DFT results

formula & space group & experiment & theory & formation energy from the elements [eV per atom] \\
\hline
BaCa(CO3)2 & P-6c2 & - & r2SCAN & -2.42 \\
rhombohedral TaB$_2$ & R$\bar{3}$m, #166 & TaB2 (P6/mmm): formation enthalpy = -50.2 kcal/mol & r2SCAN & -0.70 \\
cubic YGd$_3$SbAs$_3$ & Pm$\bar{3}$m, #221 & - & r2SCAN & -1.61 \\
hexagonal Li$_5$HS$_2$ & P6$_3$/mmc, #194 & - & PBE & -1.09 \\
hexagonal ZrLa$_3$Sb$_5$ & P6$_3$/mcm, #193 & - & LDA & -1.12 \\
LiCa2ReH6 & Fm-3m & - & r2SCAN & -0.57 \\
trigonal Mg$_2$TiO$_6$Te & P$\bar{3}$, #147 & - & r2SCAN+rVV10 & -2.60 \\
rhombohedral PbPtRh$_3$Dy & R3m, #160 & - & r2SCAN & -0.54 \\
monoclinic SeS$_2$ & C2, #5 & - & r2SCAN+rVV10 & 0.03 \\
monoclinic MnLiOCl & C2/m, #12 & - & r2SCAN & -1.84 \\
monoclinic TaSrBO$_5$ & C2/c, #15 & - & HSE06 & -2.85 \\
rhombohedral Cd$_2$Mn$_2$KAs$_3$ & R3m, #160 & - & r2SCAN+rVV10 & -0.41 \\
tetragonal RuV$_7$ & P4/mmm, #123 & - & PBEsol & -0.15 \\
monoclinic GdLiO$_2$ & P2$_1$/c, #14 & - & HSE06 & -2.92 \\
Ba2ReTcO6 & Fm-3m & - & r2SCAN & -2.37 \\
tetragonal Sn$_2$ZnLu & P4/nmm, #129 & - & r2SCAN & -0.38 \\
cubic RhV & Pm$\bar{3}$m, #221 & - & r2SCAN & -0.30 \\
hexagonal IrTeCl & P6$_3$mc, #186 & - & r2SCAN+rVV10 & -0.46 \\
Li4Mn2AgAs3 & Imm2 & - & HSE06 & -0.63 \\
tetragonal MoNb$_2$TaS$_2$ & P4mm, #99 & - & r2SCAN+rVV10 & -0.76 \\
Si2Te3 & P-31m & Si2Te3 (P-31c): formation enthalpy = -18.3 kcal/mol, or -0.159 eV/atom (mass spectrometry of vapour) & r2SCAN+rVV10 & -0.07 \\
TiI2F2 & R3 & - & r2SCAN+D4 & -2.28 \\
cubic FeAgRb$_2$Cl$_6$ & Fm$\bar{3}$m, #225 & - & HSE06 & -1.45 \\
Nb4H5 & P-43m & - & r2SCAN & -0.17 \\
tetragonal SnFeSe$_2$ & P4/nmm, #129 & - & PBE & -0.31 \\
tetragonal AuPdYGe$_2$ & I$\bar{4}$m2, #119 & - & r2SCAN & -0.67 \\
MnAs2O6 & P42/mnm & - & r2SCAN+U & -1.45 \\
monoclinic Fe$_3$NaK$_2$Se$_4$ & C2, #5 & - & r2SCAN & -0.78 \\
rhombohedral ordered LiBr$_{0.2}$Cl$_{0.8}$ & R3m, #160 & - & PBE & -1.80 \\
Ba2NiO4 & Pmn21 & - & r2SCAN+U & -2.04 \\
tetragonal FeCuCl$_4$ & P$\bar{4}$2c, #112 & - & PBE & -0.76 \\
cubic NpCoBa$_2$O$_6$ & Fm$\bar{3}$m, #225 & - & r2SCAN & -2.87 \\